Calculated properties

| crystal | case | functional | remark | ion-clamped dielectric constant in the a direction | ε^∞_bb | ε_∞ along c |
|---|---|---|---|---|---|---|
| rutile TiO2 with 1 Al for Ti and 1 interstitial H in 8 formula units | lowest arrangement found, (110) film clamped to the lattice of IrO2, space group P1, the ideal rutile cell's axes a ≤ b | PBEsol on r2SCAN+rVV10 geometries | this method missed its lab check | 6.53 | 6.63 | 6.88 |
| TiO2 anatase | (100) film at +2% biaxial strain, space group Imma, the ideal anatase cell's axes | DFT (LDA) | the same calculation in PBEsol on the r2SCAN+rVV10 structure missed its lab check | 7.07 | 6.65 | 6.28 |
| TiO2:Te (rutile, 2 Te_Ti in 8 f.u.) | Cm (No. 8), one SQS, σ_ij = 0, ideal rutile frame with a ≤ b | PBEsol on r2SCAN+rVV10 geometries | this method missed its lab check | 7.31 | 7.31 | 9.19 |
| layered Ruddlesden-Popper perovskite Sr4Ti3O10 | (001) film clamped to the lattice of SrMoO3, space group Aea2, the ideal Ruddlesden-Popper cell's axes a ≤ b | DFT-PBEsol | the same calculation in PBEsol on the r2SCAN+rVV10 structure missed its lab check | 5.44 | 5.44 | 5.45 |